r2SCAN+rVV10 gives one Cs atom on substrate-free monolayer 1H-MoSe₂ with one vacant Mo site (where it lands) an electrons lost by Cs according to Bader charge analysis of 0.89 e, a m_Hirshfeld(Cs) of 0.02 Bohr magnetons, a total spin magnetic moment of 5 Bohr magnetons and a nearest-neighbor Cs–Se distance of 3.49 Å.
LAK on r2SCAN geometries predicts that an O atom (bonded to 2 Ga and 2 Zn; 2.70 Å from the defect) at interstitial H (charge -1; as H on metal; nearest metals Ga at 1.7 Å, Zn at 1.9 Å, Ga at 2.5 Å, Ga at 2.6 Å and Ga at 3.2 Å) in a-InGaZnO (In:Ga:Zn = 1:4:1) (remark: such values missed their lab check; a learned potential made the glass; usually not the lowest form at this charge) has a ¹⁷O quadrupolar coupling constant C_Q of -3.75 MHz.